monoclinic HgCdAsBr (P2/m) by r²SCAN+rVV10 → max(⟨me*⟩, ⟨mh*⟩) 0.45 m₀
monoclinic Hg3Cd5As4Br4 (P2/m) by r²SCAN+rVV10 → max(⟨me*⟩, ⟨mh*⟩) 0.44 m₀